Simulation summary

Crystal  Symmetry  Case  Functional  Result
InGa2AlP4  #115  +4.5% [001] uniaxial strain, lateral dimensions fixed  PBEsol  elastic strain energy 15.76 meV per atom; uniaxial tensile stress (negative in compression) 5.248 GPa
monoclinic HfO2  P21/c  -0.75% biaxial strain in the (001) plane  PET-MAD-S 1.6+D3(BJ) (machine-learned potential)  elastic strain energy 1.784 meV per atom; ⟨σ_∥⟩ (tension positive) -3.270 GPa
ScInAlN3  #156  (0001) in-plane biaxial strain of +2%, no out-of-plane cell relaxation  PET-OMat-S (machine-learned potential)  elastic strain energy 12.63 meV per atom; ⟨σ_∥⟩ (tension positive) 8.939 GPa
B1 lanthanum monosulfide  -  under biaxial strain of +2% in the (001) plane  PET-OMat-S (machine-learned potential)  elastic strain energy 11.98 meV per atom; ⟨σ_∥⟩ (tension positive) 3.596 GPa